First-principles data

At the DFT (r2SCAN) level, zinc-blende BePo (F-43m) shows a largest longitudinal e of 0.36 C/m², a largest longitudinal d of 4.2 pC/N, a largest shear d of 7.3 pC/N, a largest longitudinal g of 47.4 mV m/N, a largest thickness coupling k2 of 1.4 % and a largest shear thickness coupling k2 of 2.6 %.
At the DFT (r2SCAN) level, TiGeO4 (I-4m2) shows a largest longitudinal e of 0.38 C/m², a largest longitudinal d of 2.0 pC/N, a largest shear d of 5.5 pC/N, a size of hydrostatic d of 0.0 pC/N, a largest longitudinal g of 13.5 mV m/N and a largest thickness coupling k2 of 0.3 %.
According to DFT (r2SCAN), CaScAlSiO6 (C2) has a largest longitudinal e of 0.22 C/m², a largest longitudinal d of 1.6 pC/N, a largest shear d of 3.0 pC/N, a size of hydrostatic d of 0.5 pC/N, a largest longitudinal g of 17.7 mV m/N and a largest thickness coupling k2 of 0.3 %.
At the r2SCAN and HSE06 level, BaVS3 (Cc) shows a largest longitudinal e of 0.51 C/m², a largest longitudinal d of 15.5 pC/N, a largest shear d of 21.2 pC/N, a size of hydrostatic d of 8.7 pC/N, a largest longitudinal g of 109 mV m/N and a largest thickness coupling k2 of 3.8 %.
According to r2SCAN+U and HSE06, Co5FeS8 (F-43m) has a largest longitudinal e of 0.27 C/m², a largest longitudinal d of 2.1 pC/N, a largest shear d of 3.6 pC/N, a size of hydrostatic d of 0.0 pC/N, a largest longitudinal g of 18.6 mV m/N and a largest thickness coupling k2 of 0.3 %.
According to DFT (r2SCAN), Sm3CuSiS7 (P63) has a largest longitudinal e of 0.92 C/m², a largest longitudinal d of 15.2 pC/N, a largest shear d of 18.4 pC/N, a size of hydrostatic d of 1.3 pC/N, a largest longitudinal g of 94.2 mV m/N and a largest thickness coupling k2 of 5.3 %.
According to DFT (r2SCAN), ordered ZnSe0.5S0.5 (R3m) has a largest longitudinal e of 0.08 C/m², a largest longitudinal d of 0.8 pC/N, a largest shear d of 1.2 pC/N, a size of hydrostatic d of 0.2 pC/N, a largest longitudinal g of 10.3 mV m/N and a largest thickness coupling k2 of 0.1 %.
At the r2SCAN+rVV10 and r2SCAN level, Mg3BiSb (P3m1) shows a largest longitudinal e of 0.14 C/m², a largest longitudinal d of 5.3 pC/N, a largest shear d of 10.2 pC/N, a size of hydrostatic d of 0.9 pC/N, a largest longitudinal g of 22.5 mV m/N and a largest thickness coupling k2 of 0.1 %.
According to r2SCAN+U and HSE06, MnInO3 (P63cm) has a largest longitudinal e of 0.56 C/m², a largest longitudinal d of 2.8 pC/N, a largest shear d of 3.5 pC/N, a size of hydrostatic d of 0.2 pC/N, a largest longitudinal g of 18.6 mV m/N and a largest thickness coupling k2 of 0.6 %.
According to DFT (r2SCAN), CaLaMgNbO6 (Cm) has a largest longitudinal e of 0.89 C/m², a largest longitudinal d of 7.1 pC/N, a largest shear d of 19.6 pC/N, a size of hydrostatic d of 1.7 pC/N, a largest longitudinal g of 16.3 mV m/N and a largest thickness coupling k2 of 0.7 %.
According to DFT (r2SCAN), YAgSe2 (P212121) has a largest longitudinal e of 0.04 C/m², a largest longitudinal d of 1.0 pC/N, a largest shear d of 5.1 pC/N, a size of hydrostatic d of 0.0 pC/N, a largest longitudinal g of 6.9 mV m/N and a largest thickness coupling k2 of 0.0 %.
At the r2SCAN+rVV10 and HSE06 level, C3H10Mn2N2Se2 (Cmc21) shows a largest longitudinal e of 0.30 C/m², a largest longitudinal d of 8.6 pC/N, a largest shear d of 7.8 pC/N, a size of hydrostatic d of 5.4 pC/N, a largest longitudinal g of 174 mV m/N and a largest thickness coupling k2 of 4.4 %.